Crystal & Space group & Method & Result \\
\hline
C15b MgCu4Sn & - & DFT (r2SCAN) & density 7.73 g/cm³; energy above competing phases -23 meV/atom; cohesive energy 3.54 eV/atom; states at Fermi level 0.14 per eV per atom \\
trigonal Mn5Fe2H13 & P-31c, trigonal & DFT (r2SCAN) & net moment 0.00 μB per atom \\
RbPt2Cd3 & Cmcm & DFT (r2SCAN) & phonon-limited resistivity at 300 K along the best direction 31.36 μΩ cm; ratio of the highest to the lowest resistivity by direction 2.31; phonon-limited resistivity at 77 K by Ziman's formula in r2SCAN 9.38 μΩ cm; rise of the phonon-limited resistivity with temperature at 300 K in r2SCAN 0.340 % per K; Drude lifetime of the electrons at 300 K in r2SCAN 12.5 fs; plasma energy in r2SCAN 3.09 eV \\
monoclinic InSb3O6 & P21, monoclinic & r²SCAN+rVV10 & net moment 0.00 μB per atom \\